Calculated properties

*MoO(OH)I2 → *MoO2I2 + *H over Mo(110)
functional: optB88-vdW//rev-vdW-DF2
remark: the same calculation in rev-vdW-DF2 missed its lab check
activation barrier relative to the adsorbed reactant: 0.64 eV